| formula | case | functional | Ge-N distance (bond to the leaving group) [Å] | magnitude of the imaginary frequency [cm-1] | Ge-O distance (forming bond) [Å] | angle between the forming bond and the bond to the leaving group [degrees] |
|---|---|---|---|---|---|---|
| first transition state in the aqueous cleavage of the Ge-N bond of Ge(OH)3-NHGeH3 (a cluster model of germanium oxynitride) by water | 3 further explicit waters, in pure water, associative path; at this point: Ge-O forms and 2 H transfers | B3LYP-D4/C-PCM | 2.001 | 894 | 2.238 | 174 |